DFT results

Cu2HfZr2S8 (C2/m) by LDA (VWN) => theoretical bandgap 0.00 eV
KC2N2I (C2/m), -1% uniaxial strain along [010] by HSE06 hybrid DFT => theoretical bandgap 5.82 eV